DFT results

Task: estimate the B2GP-PLYP-D3(BJ)//ωB97X-D3(BJ) result for the electron-induced dipolar dissociation of gaseous RhOBr$_2$ into Br⁻ and RhOBr⁺ (remark: not checked against measurements; a ground state's spin is unsure).
Answer: thermochemical threshold E$_{th}$(0 K) 9.15 eV

Task: estimate the B2GP-PLYP-D3(BJ)//ωB97X-D3(BJ) result for the electron-induced loss of a singly charged bromine cation from gas-phase SnFBr$_2$ leaving neutral SnFBr and 2 free electrons (remark: not checked against measurements).
Answer: thermochemical threshold E$_{th}$(0 K) 12.90 eV

Task: estimate the CCSD(T)//ωB97X-D3(BJ) result for the gas-phase dissociative electron attachment e⁻ + GaMe(iPr) → Ga(iPr) + CH3⁻ (remark: not checked against measurements).
Answer: thermochemical threshold E$_{th}$(0 K) 1.37 eV

Q: What does ωB97M-V//ωB97X-D3(BJ) give for the gas-phase ion-pair formation e⁻ + AcOnBu → CH3C(O)OCH2⁻ + nPr⁺ (rearranged) + e⁻ (parent molecule: butyl acetate) (remark: not checked against measurements)?
A: The thermochemical threshold E$_{th}$(0 K) is 10.29 eV.

Q: What does B2GP-PLYP-D3(BJ)//ωB97X-D3(BJ) give for the gas-phase ion-pair formation e⁻ + SiMe(CF3) → Si(CF3)⁺ (rearranged) + CH3⁻ + e⁻ (remark: not checked against measurements)?
A: The thermochemical threshold E$_{th}$(0 K) is 9.78 eV.

Q: What does B2GP-PLYP-D3(BJ)//ωB97X-D3(BJ) give for the gas-phase dissociative electron attachment e⁻ + Zr(NMe2) → Zr + NMe2⁻ (remark: not checked against measurements; a ground state's spin is unsure; an atom's spin-orbit lowering may be too small)?
A: The thermochemical threshold E$_{th}$(0 K) is 3.08 eV.

Task: estimate the B2GP-PLYP-D3(BJ)//ωB97X-D3(BJ) result for the gas-phase ion-pair formation e⁻ + HfCl(OEt) → HfCl⁺ + OEt⁻ + e⁻ (remark: not checked against measurements; the spin-orbit correction may lower a closed shell slightly too much).
Answer: thermochemical threshold E$_{th}$(0 K) 10.89 eV

Q: What does ωB97M-V//ωB97X-D3(BJ) give for Cl⁻ production by DEA to gas-phase LaHCl$_2$ with LaHCl as the neutral fragment (remark: not checked against measurements)?
A: The thermochemical threshold E$_{th}$(0 K) is 1.83 eV.

Q: What does B2GP-PLYP-D3(BJ)//ωB97X-D3(BJ) give for the gas-phase dissociative ionization e⁻ + VO(OMe) → VO + OCH3⁺ (rearranged) + 2 e⁻ (remark: not checked against measurements)?
A: The thermochemical threshold E$_{th}$(0 K) is 11.17 eV.

Task: estimate the B2GP-PLYP-D3(BJ)//ωB97X-D3(BJ) result for the electron-induced loss of a singly charged fluorine cation from gas-phase CH$_2$FCHF leaving neutral C$_2$H$_3$F and 2 free electrons (parent molecule: 1,2-difluoroethyl radical) (remark: not checked against measurements).
Answer: thermochemical threshold E$_{th}$(0 K) 19.30 eV

Task: estimate the ωB97M-V//ωB97X-D3(BJ) result for the gas-phase dissociative electron attachment e⁻ + GaMe2(nPr) → GaMe2⁻ + nPr (remark: not checked against measurements).
Answer: thermochemical threshold E$_{th}$(0 K) 2.07 eV

Task: estimate the PBE0-D3(BJ)//ωB97X-D3(BJ) result for the gas-phase ion-pair formation e⁻ + Y(SMe)3 → Y(SMe)2⁺ + SMe⁻ + e⁻ (remark: not checked against measurements).
Answer: thermochemical threshold E$_{th}$(0 K) 7.84 eV

Q: What does ωB97M-V//ωB97X-D3(BJ) give for the ionizing electron–Mg(NCO)$_2$ collision in the gas phase that yields the Mg(NCO) cation, a neutral NCO fragment and 2 free electrons (remark: not checked against measurements)?
A: The thermochemical threshold E$_{th}$(0 K) is 12.47 eV.

Q: What does r2SCAN-D4//ωB97X-D3(BJ) give for the gas-phase dissociative electron attachment e⁻ + GeHEt → GeEt + H⁻ (remark: not checked against measurements)?
A: The thermochemical threshold E$_{th}$(0 K) is 2.16 eV.

Q: What does r2SCAN-D4//ωB97X-D3(BJ) give for the gas-phase dissociative ionization e⁻ + BMe(NMe2)2 → BMe(NMe2) + NMe2⁺ + 2 e⁻ (remark: not checked against measurements; a ground state's spin is unsure; the ion is taken intact, though it has a lower isomer)?
A: The thermochemical threshold E$_{th}$(0 K) is 12.85 eV.

Q: What does ωB97M-V//ωB97X-D3(BJ) give for the electron-induced dipolar dissociation of gaseous WO$_2$Br into Br⁻ and WO$_2$⁺ (remark: not checked against measurements)?
A: The thermochemical threshold E$_{th}$(0 K) is 9.72 eV.

Task: estimate the CCSD(T)//ωB97X-D3(BJ) result for the electron-induced dipolar dissociation of gaseous SiF$_3$(SH) into F⁻ and SiF$_2$(SH)⁺ (remark: not checked against measurements).
Answer: thermochemical threshold E$_{th}$(0 K) 11.46 eV

Q: What does B2GP-PLYP-D3(BJ)//ωB97X-D3(BJ) give for the gas-phase dissociative ionization e⁻ + AlBr3(PMe3) → AlBr2(PMe3) + Br⁺ + 2 e⁻ (remark: not checked against measurements)?
A: The thermochemical threshold E$_{th}$(0 K) is 16.21 eV.

Task: estimate the r2SCAN-D4//ωB97X-D3(BJ) result for the gas-phase ion-pair formation e⁻ + ZrOI → ZrO⁺ + I⁻ + e⁻ (remark: not checked against measurements).
Answer: thermochemical threshold E$_{th}$(0 K) 7.30 eV

Q: What does ωB97M-V//ωB97X-D3(BJ) give for the electron-induced loss of a singly charged bromine cation from gas-phase CClBrI leaving neutral CClI and 2 free electrons (remark: not checked against measurements)?
A: The thermochemical threshold E$_{th}$(0 K) is 14.01 eV.

Task: estimate the ωB97M-V//ωB97X-D3(BJ) result for the gas-phase dissociative electron attachment e⁻ + CoOF2 → CoF2 + O⁻ (remark: not checked against measurements; unsure, as CCSD(T) disagrees).
Answer: thermochemical threshold E$_{th}$(0 K) -0.06 eV

Q: What does r2SCAN-D4//ωB97X-D3(BJ) give for the gas-phase dissociative ionization e⁻ + Ta(O)Me3 → Ta(O)Me2⁺ + CH3 + 2 e⁻ (remark: not checked against measurements)?
A: The thermochemical threshold E$_{th}$(0 K) is 10.59 eV.

Task: estimate the r2SCAN-D4//ωB97X-D3(BJ) result for H⁻ production by DEA to gas-phase BH$_2$Br with BHBr as the neutral fragment (remark: not checked against measurements).
Answer: thermochemical threshold E$_{th}$(0 K) 3.53 eV

Q: What does B2GP-PLYP-D3(BJ)//ωB97X-D3(BJ) give for the gas-phase dissociative electron attachment e⁻ + MeN=CH2 → CH2NCH2 + H⁻ (parent molecule: N-methylmethanimine) (remark: not checked against measurements)?
A: The thermochemical threshold E$_{th}$(0 K) is 3.19 eV.

Task: estimate the r2SCAN-D4//ωB97X-D3(BJ) result for the electron-induced dipolar dissociation of gaseous BFCl$_2$ into F⁻ and BCl$_2$⁺ (remark: not checked against measurements).
Answer: thermochemical threshold E$_{th}$(0 K) 11.11 eV

Q: What does B2GP-PLYP-D3(BJ)//ωB97X-D3(BJ) give for the gas-phase dissociative electron attachment e⁻ + WF5(OEt) → WF5⁻ + OEt (remark: not checked against measurements; a structure keeps a stray imaginary mode)?
A: The thermochemical threshold E$_{th}$(0 K) is 1.83 eV.

Task: estimate the CCSD(T)//ωB97X-D3(BJ) result for dissociative electron attachment to gas-phase SOF$_2$ yielding SF$_2$⁻ + O (remark: not checked against measurements).
Answer: thermochemical threshold E$_{th}$(0 K) 4.03 eV

Q: What does PBE0-D3(BJ)//ωB97X-D3(BJ) give for dissociative electron attachment to gas-phase CF$_3$CHFCHF$_2$ forming CF$_3$⁻ and CHF$_2$CHF (parent molecule: 1,1,1,2,3,3-hexafluoropropane) (remark: not checked against measurements)?
A: The thermochemical threshold E$_{th}$(0 K) is 2.29 eV.

Q: What does ωB97M-V//ωB97X-D3(BJ) give for the ionizing electron–AlCl(OH$_2$) collision producing AlCl + H$_2$O⁺ + 2e in the gas phase (remark: not checked against measurements)?
A: The thermochemical threshold E$_{th}$(0 K) is 12.79 eV.

Task: estimate the B2GP-PLYP-D3(BJ)//ωB97X-D3(BJ) result for the gas-phase ion-pair formation e⁻ + AlMe(tBu) → Al(tBu)⁺ + CH3⁻ + e⁻ (remark: not checked against measurements).
Answer: thermochemical threshold E$_{th}$(0 K) 8.84 eV

Q: What does PBE0-D3(BJ)//ωB97X-D3(BJ) give for the gas-phase dissociative electron attachment e⁻ + AlCl2(NC4H8) → AlCl2 + NC4H8⁻ (ligand: pyrrolidino) (remark: not checked against measurements)?
A: The thermochemical threshold E$_{th}$(0 K) is 3.31 eV.

Q: What does ωB97M-V//ωB97X-D3(BJ) give for the gas-phase dissociative ionization e⁻ + Si(NEtMe)(OMe)3 → Si(OMe)3 + NEtMe⁺ (rearranged) + 2 e⁻ (remark: not checked against measurements)?
A: The thermochemical threshold E$_{th}$(0 K) is 9.63 eV.